compound	symmetry	method	remark	result	expt.
Ca2Ta2O7(100) (Fd-3m)/ZrO2(001) (P42/nmc) heterostructure	-	r2SCAN+rVV10 with HSE06 band edges	-	ΔE_v (film relative to the substrate) 3.01 eV; ΔE_c (film relative to the substrate) 1.03 eV	-
TiC(100) (Fm-3m) deposited on YCuS2(100) (Pnma)	-	r2SCAN+rVV10 with HSE06 band edges	this method failed a lab check: a barrier's change between two metals on one substrate	n-type barrier height 1.24 eV; p-type barrier height 1.41 eV	-
RuO2(110)/ML HfSe2	-	r2SCAN+rVV10	-	rigid work of separation 0.341 J m-2; height of the monolayer above the substrate surface 2.36 Å; contact work function 5.46 eV; vacuum level shift on adding the 2D layer 0.0371 eV	-
Bi2S3(100) (Pnma)/CdTe(110) (F-43m) heterostructure	-	r2SCAN+rVV10 with HSE06 band edges	-	ΔE_v (film relative to the substrate) -0.847 eV; ΔE_c (film relative to the substrate) -0.512 eV	-
CaNb2O4(100) (Pbcm)/Ge(100) (Fd-3m) heterostructure	-	r2SCAN+rVV10 with HSE06 band edges	-	ΔE_v (film relative to the substrate) -0.444 eV; ΔE_c (film relative to the substrate) 0.977 eV	-
ZnO(10-10) (P63mc)/HfO2(10-1) (P21/c) heterostructure	-	r2SCAN+rVV10 with HSE06 band edges	-	ΔE_v (film relative to the substrate) 0.250 eV; ΔE_c (film relative to the substrate) -2.89 eV	the interface of ZnO with HfO2: conduction band offset = 2.29 eV (HfO2's edge is the higher)
CuCrO2(01-12) (R-3m)/CuGaSe2(101) (I-42d) junction	-	r2SCAN+rVV10	-	ideal work of separation 0.947 J m-2; shortest distance across the interface 1.97 Å; potential step due to the interface dipole -0.813 eV	-
Y2Si	Cmcm	r²SCAN	-	ρ_calc 4.36 g/cc; energy above the convex hull of competing phases 80 meV/atom; atomisation energy per atom 4.93 eV atom⁻¹; D(E_F) 0.27 per eV per atom	-
bilayer Nb4Co2PdSe12	-	r2SCAN+rVV10	-	out-of-plane interlayer force constant per unit area 66.8 GPa/nm; interfacial shear stiffness 17.5 GPa/nm; interlayer distance between facing atomic planes 1.33 Å	-
Cu(111) (Fm-3m)/PdAs2(111) (Pa-3) junction	-	r2SCAN+rVV10	-	ideal work of separation 2.36 J m-2; shortest distance across the interface 2.40 Å; interfacial contact potential 0.499 eV	-
NaCl(100) (Fm-3m)/Ba2TiO4(001) (P21/c) heterostructure	-	r2SCAN+rVV10 with HSE06 band edges	-	ΔE_v (film relative to the substrate) -0.888 eV; ΔE_c (film relative to the substrate) 0.0325 eV	-
PbI2(0001) (P63mc) [4H polytype]/FeS2(100) (Pa-3) heterostructure	-	r2SCAN+rVV10 with HSE06 band edges	-	ΔE_v (film relative to the substrate) -0.303 eV; ΔE_c (film relative to the substrate) -0.343 eV	-